First-principles data

ring-C6 adsorbed on Rh(211), ring-C6: a ring of bare carbon atoms
functional: rev-vdW-DF2
shortest bond from adsorbate C to surface Rh: 2.05 Å
longest C-C bond length within the adsorbate: 1.50 Å